Computed values

We ran harmonic transition-state theory on rev-vdW-DF2 on N2O(ad) → N2(ad) + O(ad) on Cp/Mo(110) (Cp precoverage 2.3 × 10¹⁴ cm⁻²) (surface cell area 1.75 nm²) (remark: this method missed its lab check on clean surfaces' barriers; an adsorbed state may be short-lived; it may split as it lands) and found that its log10 of the forward rate constant in s⁻¹ (200 °C) is 13.0, its log10 of the forward rate constant in s⁻¹ (300 °C) is 13.0 and its log10 of the forward rate constant in s⁻¹ (400 °C) is 13.1.
We ran harmonic transition-state theory on optB88-vdW//rev-vdW-DF2 on the reaction RhCp(CO)2* → Rh(cyclo[CCHCHCHCH])(CO)2* + H* on Rh(211) precovered with 7.9 NH per nm² (1.78 nm² cell) (remark: the same calculation in rev-vdW-DF2 missed its lab check on clean surfaces' barriers; an adsorbate's ring lies on the surface, and has nearly left its metal; the barrier may be too low, as DFT didn't follow the whole path; DFT didn't follow the whole path; the saddle is mainly another motion than the bond's breaking; may be too fast, as any rise to the separated fragments isn't counted) and found that its log10 of the forward rate constant in s⁻¹ (200 °C) is 3.3, its log10 of the forward rate constant in s⁻¹ (300 °C) is 4.9 and its log10 of the forward rate constant in s⁻¹ (400 °C) is 6.0.
When the reaction Al(Me-amd)(C2H5)2* → Al(C2H5)2* + Me-amd* on Al/Cu-terminated θ-CuAl2(101) (Me-amd: N,N'-dimethylacetamidinate) is calculated with harmonic transition-state theory on r²SCAN+rVV10//rev-vdW-DF2 (remark: the same calculation in rev-vdW-DF2 missed its lab check on barriers), the log10 of the forward rate constant in s⁻¹ (200 °C) is 11.3, the log10 of the forward rate constant in s⁻¹ (300 °C) is 11.8, the log10 of the forward rate constant in s⁻¹ (400 °C) is 12.2, the log10 of the backward rate constant in s⁻¹ (300 °C, per site at unit coverages) is 13.1 and the log10 of the reaction probability per collision from the gas (300 °C) is 0.0.
We ran harmonic transition-state theory on rev-vdW-DF2 on the reaction Al(Me-amd)(CH3)* → Al(CH3)* + Me-amd* on Al/Cu-terminated η2-CuAl(001) (axes b < c < a) (Me-amd: N,N'-dimethylacetamidinate) (remark: this method missed its lab check on barriers; the saddle has no imaginary mode on a rigid slab) and found that its log10 of the forward rate constant in s⁻¹ (200 °C) is 2.6, its log10 of the forward rate constant in s⁻¹ (300 °C) is 4.6, its log10 of the forward rate constant in s⁻¹ (400 °C) is 6.0 and its log10 of the backward rate constant in s⁻¹ (300 °C, per site at unit coverages) is 7.2.
When CH3CH2OH* → CH2CH2OH* + H* on Ru(0001) already carrying 2.9 × 10¹⁴ PF3/cm² (surface cell area 1.02 nm²) is calculated with harmonic transition-state theory on RPBE//rev-vdW-DF2, the log10 of the forward rate constant in s⁻¹ (200 °C) is 3.3, the log10 of the forward rate constant in s⁻¹ (300 °C) is 4.9, the log10 of the forward rate constant in s⁻¹ (400 °C) is 6.0 and the log10 of the backward rate constant in s⁻¹ (300 °C, per site at unit coverages) is 7.1.
When the reaction Co(Me-amd)2* → Co(Me-amd)* + Me-amd* on Si-terminated CoSi2(111) precovered with 16.1 Si per nm² (1.49 nm² cell, Me-amd: N,N'-dimethylacetamidinate) is calculated with harmonic transition-state theory on RPBE//rev-vdW-DF2 (remark: the saddle has no imaginary mode on a rigid slab; may be too fast, as any rise to the separated fragments isn't counted), the log10 of the forward rate constant in s⁻¹ (200 °C) is 7.1, the log10 of the forward rate constant in s⁻¹ (300 °C) is 8.1, the log10 of the forward rate constant in s⁻¹ (400 °C) is 8.8 and the log10 of the reaction probability per collision from the gas (300 °C) is -2.3.
When the dissociation of adsorbed CHC(O)CHC(CH)O into adsorbed CHC(O)CC(CH)O and H on Ir(100) is calculated with harmonic transition-state theory on optB88-vdW//rev-vdW-DF2 (remark: the same calculation in rev-vdW-DF2 missed its lab check on barriers; the barrier may be far too high, as the top wasn't joined to the reactant; no saddle, as the path falls straight to the products), the log10 of the forward rate constant in s⁻¹ (200 °C) is 9.5, the log10 of the forward rate constant in s⁻¹ (300 °C) is 10.4, the log10 of the forward rate constant in s⁻¹ (400 °C) is 11.0 and the log10 of the backward rate constant in s⁻¹ (300 °C, per site at unit coverages) is 4.3.
We ran harmonic transition-state theory on RPBE//rev-vdW-DF2 on the reaction PtF6* + H* → PtF5* + HF* on Si-terminated PtSi(011) (axes b < a < c) precovered with 2.5 H per nm² (surface cell area 1.58 nm²) (remark: it may split as it lands; a lower path, on which other bonds change too, may exist; the path may rise further; only an estimate, as no saddle converged; may be too fast, as any rise to the separated fragments isn't counted; further bonds break past the saddle) and found that its log10 of the forward rate constant in s⁻¹ (200 °C, per site at unit coverages) is 1.8, its log10 of the forward rate constant in s⁻¹ (300 °C, per site at unit coverages) is 3.8 and its log10 of the forward rate constant in s⁻¹ (400 °C, per site at unit coverages) is 5.2.
We ran harmonic transition-state theory on rev-vdW-DF2 on splitting of AlH2(N(CH3)3)* into AlH2* and N(CH3)3* on the Al/Ru termination of RuAl(110) (remark: this method missed its lab check on barriers) and found that its log10 of the forward rate constant in s⁻¹ (200 °C) is -4.0, its log10 of the forward rate constant in s⁻¹ (300 °C) is -1.1, its log10 of the forward rate constant in s⁻¹ (400 °C) is 1.0 and its log10 of the backward rate constant in s⁻¹ (300 °C, per site at unit coverages) is 3.1.
We ran harmonic transition-state theory on rev-vdW-DF2 on the reaction AlH2(N(CH3)2)* → AlH2* + N(CH3)2* on Al-terminated D023-ZrAl3(110) (remark: this method missed its lab check on barriers) and found that its log10 of the forward rate constant in s⁻¹ (200 °C) is 5.3, its log10 of the forward rate constant in s⁻¹ (300 °C) is 6.7, its log10 of the forward rate constant in s⁻¹ (400 °C) is 7.7, its log10 of the backward rate constant in s⁻¹ (300 °C, per site at unit coverages) is 6.6 and its log10 of the reaction probability per collision from the gas (300 °C) is 0.0.
When the decomposition of SiH2I2* to SiHI2* + H* over silicon-terminated tetragonal WSi2(112) with preadsorbed bromine (6.4 atoms/nm²) (surface cell area 1.24 nm²) is calculated with harmonic transition-state theory on r²SCAN+rVV10//rev-vdW-DF2 (remark: the same calculation in rev-vdW-DF2 missed its lab check on clean surfaces' barriers; the surface itself rearranges; the layer has a lower arrangement that the search missed; the layer rearranges into a higher form than its reference, and a lower one may exist), the log10 of the forward rate constant in s⁻¹ (200 °C) is -6.2, the log10 of the forward rate constant in s⁻¹ (300 °C) is -2.9 and the log10 of the forward rate constant in s⁻¹ (400 °C) is -0.6.
We ran harmonic transition-state theory on rev-vdW-DF2 on the reaction SiHI3* → SiI3* + H* on Si-terminated ZrSi2(021) (axes c < a < b) (remark: this method missed its lab check on barriers; the path may rise further; only an estimate, as no saddle converged) and found that its log10 of the forward rate constant in s⁻¹ (200 °C) is 11.1, its log10 of the forward rate constant in s⁻¹ (300 °C) is 11.3, its log10 of the forward rate constant in s⁻¹ (400 °C) is 11.5, its log10 of the backward rate constant in s⁻¹ (300 °C, per site at unit coverages) is -0.2 and its log10 of the reaction probability per collision from the gas (300 °C) is 0.0.
When the reaction Ti(CH3)Cl3* → TiCl3* + CH3* on Si-terminated C54-TiSi2(111) precovered with 8.8 CH3 per nm² (1.36 nm² cell) is calculated with harmonic transition-state theory on r²SCAN+rVV10//rev-vdW-DF2 (remark: the same calculation in rev-vdW-DF2 missed its lab check on clean surfaces' barriers; the surface itself rearranges; an adsorbed state may be short-lived; it may split as it lands; the layer rearranges into a higher form than its reference, and a lower one may exist; may include a further rebuilding of the surface; only an estimate, as no saddle converged; may be too fast, as any rise to the separated fragments isn't counted), the log10 of the forward rate constant in s⁻¹ (200 °C) is -11.7, the log10 of the forward rate constant in s⁻¹ (300 °C) is -7.7 and the log10 of the forward rate constant in s⁻¹ (400 °C) is -5.0.
When Ni(CO)4* → Ni(CO)3* + CO* on NiSi2(111) with Si termination and a CO precoverage of 5.2 per nm² (surface cell area 1.15 nm²) is calculated with harmonic transition-state theory on RPBE//rev-vdW-DF2 (remark: the surface itself rearranges; may be too fast, as any rise to the separated fragments isn't counted; the reactant is unbound in this method, so this means little), the log10 of the forward rate constant in s⁻¹ (200 °C) is -2.9, the log10 of the forward rate constant in s⁻¹ (300 °C) is -0.4 and the log10 of the forward rate constant in s⁻¹ (400 °C) is 1.4.
When the reaction CH3NH* → CH2NH* + H* on Al-terminated NiAl(100) is calculated with harmonic transition-state theory on optB88-vdW//rev-vdW-DF2 (remark: the same calculation in rev-vdW-DF2 missed its lab check on barriers; the barrier may be too low, as DFT didn't follow the whole path), the log10 of the forward rate constant in s⁻¹ (200 °C) is 2.1, the log10 of the forward rate constant in s⁻¹ (300 °C) is 4.0, the log10 of the forward rate constant in s⁻¹ (400 °C) is 5.3 and the log10 of the backward rate constant in s⁻¹ (300 °C, per site at unit coverages) is 1.1.
When the reaction SiN(CH3)2* + H* → HN(CH3)2* + Si* on Sc/Si-terminated ScSi(010) (axes c < a < b) is calculated with harmonic transition-state theory on RPBE//rev-vdW-DF2 (remark: a lower path, on which other bonds change too, may exist), the log10 of the forward rate constant in s⁻¹ (200 °C, per site at unit coverages) is -6.9, the log10 of the forward rate constant in s⁻¹ (300 °C, per site at unit coverages) is -3.3, the log10 of the forward rate constant in s⁻¹ (400 °C, per site at unit coverages) is -0.8 and the log10 of the backward rate constant in s⁻¹ (300 °C, per site at unit coverages) is -5.3.
We ran harmonic transition-state theory on r²SCAN+rVV10//rev-vdW-DF2 on the dissociation step Si3H8(a) → SiH3SiH2(a) + SiH3(a) on the Si-terminated NbSi2(10-12) slab with extra Si preadsorbed at an areal density of 13.7 nm⁻² (surface cell area 1.53 nm²) (remark: the same calculation in rev-vdW-DF2 missed its lab check on clean surfaces' barriers; the layer has a lower arrangement that the search missed) and found that its log10 of the forward rate constant in s⁻¹ (200 °C) is 3.4, its log10 of the forward rate constant in s⁻¹ (300 °C) is 4.9, its log10 of the forward rate constant in s⁻¹ (400 °C) is 6.0, its log10 of the backward rate constant in s⁻¹ (300 °C, per site at unit coverages) is -5.9 and its log10 of the reaction probability per collision from the gas (300 °C) is -6.9.
When the reaction IrCl(CO)3* → IrCl(CO)2* + CO* on Al/Ir-terminated IrAl(110) precovered with 15.6 Ir per nm² (1.02 nm² cell) is calculated with harmonic transition-state theory on RPBE//rev-vdW-DF2 (remark: it may split as it lands; the barrier may be far too high, as the path may not begin at the reactant's lowest pose; may be too fast, as any rise to the separated fragments isn't counted), the log10 of the forward rate constant in s⁻¹ (200 °C) is 8.2, the log10 of the forward rate constant in s⁻¹ (300 °C) is 9.1 and the log10 of the forward rate constant in s⁻¹ (400 °C) is 9.7.
When the reaction Ta(N(CH3)2)4(NH2)* = Ta(N(CH3)2)3(NH2)* + N(CH3)2* on the ε-TaN(10-11) surface terminated by N is calculated with harmonic transition-state theory on RPBE//rev-vdW-DF2, the log10 of the forward rate constant in s⁻¹ (200 °C) is 11.0, the log10 of the forward rate constant in s⁻¹ (300 °C) is 11.2, the log10 of the forward rate constant in s⁻¹ (400 °C) is 11.4 and the log10 of the backward rate constant in s⁻¹ (300 °C, per site at unit coverages) is -10.7.
We ran harmonic transition-state theory on RPBE//rev-vdW-DF2 on MoO2Cl2* → MoOCl2* + O* on Mo3Si(110), Si-terminated, 7.4 CH3 nm⁻² precoverage (surface cell area 1.35 nm²) (remark: the surface itself rearranges; the layer rearranges into a higher form than its reference, and a lower one may exist; the layer has a lower arrangement that the search missed; the barrier may be far too high, as the path may not begin at the reactant's lowest pose; the barrier may be far too high, as the top wasn't joined to the reactant; no saddle, as the path falls straight to the products; may be too fast, as any rise to the separated fragments isn't counted; the reactant is unbound in this method, so this means little) and found that its log10 of the forward rate constant in s⁻¹ (200 °C) is 4.9, its log10 of the forward rate constant in s⁻¹ (300 °C) is 6.2 and its log10 of the forward rate constant in s⁻¹ (400 °C) is 7.2.
When Ta(CH3)3Cl2* → Ta(CH3)3Cl* + Cl* on Al3Ta(110), Al-terminated, 3.6 CH3CH(CH2)CH3 nm⁻² precoverage (surface cell area 1.4 nm²) is calculated with harmonic transition-state theory on RPBE//rev-vdW-DF2 (remark: the barrier may be too high, as the path starts above the reactants' lowest state; the saddle has no imaginary mode on a rigid slab; the layer rearranges into a higher form than its reference, and a lower one may exist; may be too fast, as any rise to the separated fragments isn't counted; the reactant is unbound in this method, so this means little), the log10 of the forward rate constant in s⁻¹ (200 °C) is -1.1, the log10 of the forward rate constant in s⁻¹ (300 °C) is 1.4 and the log10 of the forward rate constant in s⁻¹ (400 °C) is 3.2.
We ran harmonic transition-state theory on optB88-vdW//rev-vdW-DF2 on the dissociation step *Hf(NH3)F3 → *HfF3 + *NH3 on the (100) facet of HfN terminated by both Hf and N (remark: the same calculation in rev-vdW-DF2 missed its lab check on barriers) and found that its log10 of the forward rate constant in s⁻¹ (200 °C) is 6.8, its log10 of the forward rate constant in s⁻¹ (300 °C) is 7.9, its log10 of the forward rate constant in s⁻¹ (400 °C) is 8.8 and its log10 of the backward rate constant in s⁻¹ (300 °C, per site at unit coverages) is 6.1.
We ran harmonic transition-state theory on rev-vdW-DF2 on the step SiI2CH3* → CH3* + SiI2* on the tetragonal polymorph of MoSi2, (110) facet, Mo/Si-terminated (remark: this method missed its lab check on barriers) and found that its log10 of the forward rate constant in s⁻¹ (200 °C) is -8.5, its log10 of the forward rate constant in s⁻¹ (300 °C) is -4.8, its log10 of the forward rate constant in s⁻¹ (400 °C) is -2.2 and its log10 of the backward rate constant in s⁻¹ (300 °C, per site at unit coverages) is 2.0.
When the reaction Hf(MeCp)(CH3)* → Hf(MeCp)* + CH3* on Si-terminated HfSi(210) (axes b < c < a) is calculated with harmonic transition-state theory on rev-vdW-DF2 (remark: this method missed its lab check on barriers), the log10 of the forward rate constant in s⁻¹ (200 °C) is -1.7, the log10 of the forward rate constant in s⁻¹ (300 °C) is 0.9, the log10 of the forward rate constant in s⁻¹ (400 °C) is 2.7 and the log10 of the backward rate constant in s⁻¹ (300 °C, per site at unit coverages) is 9.4.
When the reaction CH2CHCHCH2* → CH2CHCHCH* + H* on Al-terminated Ni2Al3(10-11) is calculated with harmonic transition-state theory on optB88-vdW//rev-vdW-DF2 (remark: the same calculation in rev-vdW-DF2 missed its lab check on barriers), the log10 of the forward rate constant in s⁻¹ (200 °C) is -4.0, the log10 of the forward rate constant in s⁻¹ (300 °C) is -1.0, the log10 of the forward rate constant in s⁻¹ (400 °C) is 1.2, the log10 of the backward rate constant in s⁻¹ (300 °C, per site at unit coverages) is 1.4 and the log10 of the reaction probability per collision from the gas (300 °C) is 0.0.
We ran harmonic transition-state theory on RPBE//rev-vdW-DF2 on the reaction Co(acac)3* → Co(CH3C(O)CHC(CH2)O)(acac)2* + H* on Co/Si-terminated CoSi(100) precovered with 3.8 I per nm² (1.56 nm² cell, acac: acetylacetonate) (remark: the search may have missed a lower arrangement of the layer; may be too fast, as any rise to the separated fragments isn't counted; the reactant is unbound in this method, so this means little) and found that its log10 of the forward rate constant in s⁻¹ (200 °C) is 1.6, its log10 of the forward rate constant in s⁻¹ (300 °C) is 3.7 and its log10 of the forward rate constant in s⁻¹ (400 °C) is 5.1.
When the reaction cyclo[C(CHCH2)CHCHCHCH]* → cyclo[C(CCH2)CHCHCHCH]* + H* on Ni-terminated δ-Ni2Si(100) (axes b < a < c) precovered with 15.3 Si per nm² (surface cell area 1.05 nm²) is calculated with harmonic transition-state theory on r²SCAN+rVV10//rev-vdW-DF2 (remark: the same calculation in rev-vdW-DF2 missed its lab check on clean surfaces' barriers; the barrier may be too high, as the path starts above the reactants' lowest state), the log10 of the forward rate constant in s⁻¹ (200 °C) is -5.2, the log10 of the forward rate constant in s⁻¹ (300 °C) is -2.0 and the log10 of the forward rate constant in s⁻¹ (400 °C) is 0.3.
When SiICH2CHCH2* → CH2CHCH2* + SiI* on the Ni/Si-terminated NiSi(010) surface (b < a < c) is calculated with harmonic transition-state theory on r²SCAN+rVV10//rev-vdW-DF2 (remark: the same calculation in rev-vdW-DF2 missed its lab check on barriers; the saddle has no imaginary mode on a rigid slab; the barrier may be too low, as DFT didn't follow the whole path), the log10 of the forward rate constant in s⁻¹ (200 °C) is 0.2, the log10 of the forward rate constant in s⁻¹ (300 °C) is 2.4, the log10 of the forward rate constant in s⁻¹ (400 °C) is 4.0 and the log10 of the backward rate constant in s⁻¹ (300 °C, per site at unit coverages) is 2.1.